First-principles data

CoMn2VO6 (P1, No. 1), in the unit cell of CoMn2NbO6
functional: optB86b-vdW
magnetization M: 0.2 μ_B/atom